First-principles data

[r²SCAN+rVV10] TlMgSbS3 (P21/m): me* along b = 0.19 m₀, effective mass mn* for electrons 2° away from the a axis = 2.2 m₀, effective electron mass at 2° to the ab-plane normal = 5.1 m₀
[r²SCAN+U+rVV10] C12H16I3KMnO15 (P1): me* at 20° from [101] = 5.9 m₀, me* at 15° from [10−1] = 24 m₀
[r²SCAN+U+rVV10] KSrTiBr6 (Cc): a-axis electron effective mass = 6.8 m₀, me* along b = 20 m₀
[r2SCAN] KBa3BiO6 (R-3c): in-plane electron effective mass m*ab = 0.58 m₀, electron effective mass along c = 0.64 m₀
[r2SCAN] PbSn(PO4)2 (P21/c): effective mass mn* for electrons 11° away from the a axis = 0.95 m₀, effective electron mass at 11° to the ab-plane normal = 1.9 m₀, me* along b = 5.0 m₀
[r2SCAN] Pb2CdNpO6 (P21/c): effective mass mn* for electrons 3° away from the a axis = 6.5 m₀, me* along b = 9.5 m₀, effective electron mass at 3° to the ab-plane normal = 17 m₀
[r2SCAN] AuCrSe2 (R-3m): in-plane electron effective mass m*ab = 0.68 m₀, electron effective mass along c = 0.70 m₀
[r²SCAN+rVV10] Tl2NpPuS4 (P2/m): me* along b = 4.5 m₀, a-axis electron effective mass = 20 m₀